First-principles data

Within PBEsol on HSE06 geometries, a vacancy of Ge next to interstitial H in diamond-cubic Ge [Fd-3m] (at the measured lattice, charge -2, spin 1/2, about Cs symmetry, nucleus: Ge with 4 Ge at 2.45 to 2.46 Å, 4.31 Å from the atom with the most spin, mean of 2 alike) (remark: probably depends on the cell's size; sensitive to the k-mesh; the isotropic part lacks core polarization) is found to have an isotropic hyperfine coupling A$_{iso}$ of the ⁷³Ge nucleus of -3.58 MHz and an anisotropic ⁷³Ge hyperfine coupling constant b (A∥ = a + 2b) of -0.94 MHz.